{"compound": "gaseous FeCl2(CO)3", "system": "name: tricarbonyldichloroiron", "method": "binary-encounter-Bethe (BEB) theory on Hartree-Fock orbitals with an ωB97M-V threshold", "remark": "not checked against measurements; a ground state's spin is unsure", "total electron-impact ionization cross section at 10 eV [Å²]": 0.0176, "total electron-impact ionization cross section at 12 eV [Å²]": 0.215}
{"compound": "amorphous In-Zn oxide (In:Zn = 1:3)", "system": "O atom (bonded to 1 In and 3 Zn; 3.88 Å from the defect) at interstitial H (charge -1; as H on metal; nearest metals Zn at 1.6 Å, Zn at 1.7 Å, Zn at 2.8 Å, Zn at 3.1 Å and Zn at 3.2 Å)", "method": "r2SCAN", "remark": "not checked against measurements; a learned potential made the glass; usually not the lowest form at this charge; includes a lasting rearrangement of the glass; without the cell's charged background, about 0.2 eV higher per unit of positive charge; with the core hole its sign may differ", "initial-state O 1s binding-energy shift (relative to its element's mean in the defect-free film) [eV]": 0.23, "initial-state O 1s binding-energy shift (relative to the same atom without the defect) [eV]": -0.69}